crystal & case & method & remark & result \\
\hline
the reaction Mo(EtCp)* → Mo(cyclo[C(CH2CH2)CHCHCHCH])* + H* on Mo(110) & - & RPBE//rev-vdW-DF2 & this method puts whole depositions too far uphill & reaction energy at infinite separation of the adsorbed species -0.13 eV \\
bare (100) face of TiN & reaction RuO4 → RuO3* + O* at a full inhibitor layer of butanethiol (bound by BuSH → C4H9S* + ½ H2; 5.6 per nm²), 1.78 nm² cell & optB88-vdW//r2SCAN+rVV10 & not checked against measurements; a surface atom is drawn up, over an unknown barrier; other bonds change too; the inhibitors move aside, over an unknown barrier; the reference layer relaxed to a lower form & ΔEr for forming the adsorbed products from the non-interacting reactants -3.99 eV \\
CCHC(C)CHCHCC* → CCHCHC(C)CHC* + C* on Ru(0001) & - & rev-vdW-DF2 & not checked against measurements & reaction energy at infinite separation of the adsorbed species -0.60 eV \\
amorphous SiO2 with 4.1 OH per 100 Å² of surface & reaction O-H* + MoCl5 → O-MoCl4* + HCl at a full inhibitor layer of trimethoxy(propyl)silane (bound by Si(nPr)(OMe)3 + H* → SiC5H13O2* + CH4O; 2.8 per nm²), 1.45 nm² cell & rev-vdW-DF2//r2SCAN+rVV10 & not checked against measurements; one patch of a glass that a learned potential made; the slab has a lower form & reaction energy including product desorption, relative to the separated reactants 1.78 eV \\